With GGA-PBEsol, we obtain for interstitial H in MgO [Fm-3m] (charge +1) a distance between H and its nearest O neighbour of 1.00 Å, a H–O stretching force constant for the nearest O atom of 37.0 eV/Å², a distance between H and its 3 nearest Mg neighbours of 1.93 Å, a H–Mg stretching force constant for the 3 nearest Mg neighbors of 3.9 eV/Å², a hydrogen–oxygen separation for the 2nd through 4th closest neighboring oxygen atoms of 2.16 Å and a H–O stretching force constant for the 2nd to 4th nearest O atoms of -1.0 eV/Å².